DFT results

Fe4Pd3Pt9 [R3m, rhombohedral] / r2SCAN meta-GGA / shear modulus 90 GPa / modulus of elasticity 239 GPa
N9OSi5Y3 [Pbcm, orthorhombic] / r2SCANh / net magnetic moment μ 0.0 Bohr magnetons per atom
C3FeThY2 [P4/mmm, tetragonal] / r2SCAN meta-GGA / net magnetic moment μ 0.0 Bohr magnetons per atom
SmCrS3 [Pnma] / r2SCAN meta-GGA (remark: 4f moments left out) / net magnetic moment μ 0.0 Bohr magnetons per atom
B2Co2MgNi7O14 [P2/m, monoclinic] / HSE06 hybrid DFT / calculated energy gap 0.0 eV
Cu3FeGaRh3O9 [P3m1] / r2SCAN+U+rVV10 / modulus of elasticity 139 GPa
Cr2GaGe [Pmm2, orthorhombic] / r2SCAN meta-GGA / atomic volume 16 Å^3/atom
AgPd2S3 [P-3m1, trigonal] / r2SCAN meta-GGA / mass per unit volume 6.25 g/cm3 / decomposition energy (negative if stable) 31 meV/atom
Sn2TiW [P-3m1, trigonal] / r2SCAN meta-GGA / formation energy from the elements -0.1 eV per atom
Ba5NiO2 [P2_1/m, monoclinic] / r2SCAN meta-GGA / atomic volume 43 Å^3/atom
NbO6V2 [C2/m, monoclinic] / r2SCAN+U / formation energy from the elements -2.7 eV per atom
Cs2MgNbTe4 [I-42m], double counting: fixed, bands: pbesol, kelvin: 600 / PBEsol+DMFT at 600 K with a fixed double counting, paramagnetic / PM-state E_gap (DMFT) 0.0 eV / DMFT mass enhancement 1/Z 1.69 / DMFT Sommerfeld coefficient Cel/T per formula unit 23.4 mJ/(mol K²) / DMFT long-time local moment along one axis in the paramagnetic state, maximum over sites 0.90 μ_B / maximum root-mean-square z component of the instantaneous local moment in DMFT 1.87 μ_B
Ba4Os3O12 [R-3m], double counting: following, bands: r2scan, kelvin: 300 / r2SCAN+DMFT at 300 K / magnetic-ion share of the DMFT DOS at the gap edge where that share is smaller (0 if gapless or if a wide band sets the gap) 0.00 %
FeGeMg [P4/nmm, tetragonal] / DFT (PBEsol) / net magnetic moment μ 0.0 Bohr magnetons per atom
CuGa2O4 (copper(II) gallate) [Pmma, orthorhombic] / r2SCAN+U / atomic volume 10 Å^3/atom
Bi2MgPd [P-3m1, trigonal] / r2SCAN+rVV10 / net magnetic moment μ 0.0 Bohr magnetons per atom